{"formula": "SrCd2Cl6", "sg": "Pbcn", "xc": "r2SCAN+rVV10", "volume [Å^3/atom]": 25.4}
{"formula": "KPt6TlB2", "sg": "P6/mmm", "case": "(0001) surface", "xc": "r2SCAN+rVV10", "work function [eV]": 4.65}